Calculated properties

Ag6InSb (P4/mmm); r2SCAN; K_0 90 GPa
calcium dioxide (CaO2) (Immm, no. 71); r2SCAN; K_0 102 GPa
C14H15ClO2 (P2_1, no. 4); r²SCAN+rVV10; K_0 10 GPa
LaMn2Ir3 (P6/mmm, no. 191); r2SCAN; K_0 169 GPa